crystal & space group & system & method & result \\
\hline
(001)-oriented orthorhombic Na$_{2}$CuCrF$_{7}$ surface & Pnma, no. 62 & outermost layer 2 F, subsurface NaCr & r²SCAN+U & γ$_{avg}$ 0.57 J m-2; E$_{CBM}$ − E$_{SS}$ (lowest unoccupied surface state) 0.63 eV; mean surface stress (f$_{xx}$ + f$_{yy}$)/2 (tension positive) 0.2 N/m \\
sapphire (aluminum(III) oxide) & - & defect pair of substitutional Ca on the Al site and substitutional Ca on the Al site (Ca$_{\mathrm{Al}}$–Ca$_{\mathrm{Al}}$) & HSE06 hybrid DFT & total magnetization for charge state q = 0 0 μ_B; total magnetization for charge state q = -1 1 μ_B; total magnetization for charge state q = -2 0 μ_B \\